Simulation summary

Heusler TaNi2Ga by N12 => density of states within about 0.2 eV of the Fermi energy 0.516 states/eV per atom, ⟨v_F⟩ 3.689 10⁵ m/s
Ba2SrSc4O9 (R-3m) by TM (remark: doubtful: the cell and its end members may not have kept one structure) => energy of mixing ΔE_mix (reference states: Ba3Sc4O9 and Sr3Sc4O9, both in space group R-3m) 12.29 meV atom⁻¹
BaSrPtI (P2_1/m) by WC (remark: doubtful: it includes the strain energy of another functional's geometry) => ΔH_f -1.18 eV/atom
RhSn (P6_3/mmc) by DFT-HSE06 (remark: doubtful) => ⟨v_F⟩ 9.107 10⁵ m/s
AgSc2In (P4/mmm) by DFT-HSE06 => density of states within about 0.2 eV of the Fermi energy 0.516 states/eV per atom
Nb4ZnC2P (P-6m2) by MACE-MPA-0 (machine-learned potential) => volume per atom 14.3 Å^3/atom
Ag2HgBr2I2 (P1), under biaxial strain of +1.5% in the (010) plane by DFT-PBEsol (remark: doubtful) => static dielectric constant κ 9.1
zinc-blende GaSb (F-43m), -1.5% biaxial strain in the (110) plane by DFT-HSE06 => calculated band-gap energy 0.89 eV; vs expt.: unstrained GaSb (zincblende, F-43m): band gap = 0.67 eV (300 K)
monoclinic aluminum niobate, under biaxial strain of -1% in the (001) plane by r²SCAN+D3(BJ)-ATM => calculated band-gap energy 4.07 eV
Na2InYIBr5 (P1), lattice parameters set to Na2InSbIBr5 values by DFT-PBEsol => wavenumber of the lowest-lying optical phonon at the Brillouin zone centre (negative if imaginary) 34.63 cm^-1, relative permittivity ε_r (electronic contribution, averaged over directions) 3.866, directionally averaged long-wavelength refractive index 1.966
KSbTe2 (R-3m) by HLE17 => calculated E_g^dir 1.552 eV
MgCd3S2Se2 (Pm) by SCAN+rVV10 => conduction-band effective mass 0.15 mₑ
ordered Mg0.5Cd0.5Sc (P4/mmm) by PET-OMat-S (machine-learned potential) => Hill shear modulus 28.68 GPa, Young's modulus (Voigt–Reuss–Hill average) 73.59 GPa, c11 109.1 GPa, c12 7.03 GPa, c13 51.43 GPa, c33 71.13 GPa
PbHg3S2Te2 (Amm2) by DFT (LDA) => ΔH_f -0.21 eV/atom
YSeH (P6_3/mmc) by DFT-PBEsol => volume per atom 16.1 Å^3/atom
AgCuCdPbSe4 (I-4) by DFT-r2SCAN => ΔH_f -0.36 eV/atom